First-principles data

ordered Ga₀.₈Al₀.₂P₀.₈As₀.₂ [I4̄], neutral fluorine interstitial, 30-atom cell; DFT-HSE06; computed largest gap near EF 2.259 eV; computed HOMO-LUMO gap 0.000 eV